{"compound": "AlWO₄", "space_group": "No. 12", "system": "Ti at the Al position (Ti_Al), 1-in-8 replacement", "method": "HSE06", "remark": "doubtful: a missing or small moment may come from starting with too little spin, or none", "calculated widest gap in the density of states around EF [eV]": 1.956, "calculated occupied-unoccupied gap [eV]": 0.000}
{"compound": "CoTa₄Si", "space_group": "No. 97", "system": "(100)-oriented surface, 9.2 Å thick film", "method": "PBEsol", "work function [eV]": 3.75}
{"compound": "CoY₃Te", "space_group": "No. 11", "system": "(110)-oriented surface, 3.5 Å thick film", "method": "LDA", "remark": "doubtful: it includes the strain energy of another functional's geometry", "surface energy [J/m²]": 1.20}
{"compound": "Rb₂Si₂Se₅", "space_group": "No. 15", "method": "GW (G0W0 from PBEsol)", "calculated widest gap in the density of states around EF [eV]": 3.834, "calculated occupied-unoccupied gap [eV]": 3.834}